{"formula": "otherwise H-covered Si(110)", "case": "band of the torsion of SiH bonded to Si (mixed with the bend of H bonded to two Si; one mode per cell) at the reacting site after the step SiH3* → SiH* + H2(g) (at two bonded surface atoms (Si-SiH3 and Si-H)), 1.3 nm² cell", "xc": "r2SCAN+rVV10", "remark": "the product may have lower forms", "harmonic frequency [cm⁻¹]": 518, "harmonic frequency with H replaced by D [cm⁻¹]": 382}
{"formula": "amorphous SiO2 with 4.1 OH per nm²", "case": "band of the O-H stretch of weakly hydrogen-bonded OH bonded to Si (one mode per cell) at the reacting site after the step O-H* + SiCl4 → O-SiCl3* + HCl, 1.5 nm² cell", "xc": "r2SCAN+rVV10", "remark": "such values missed their lab check in r2SCAN+rVV10; one small patch, and a learned potential made the glass; the product may have lower forms", "harmonic frequency [cm⁻¹]": 3711, "harmonic frequency with H replaced by D [cm⁻¹]": 2703}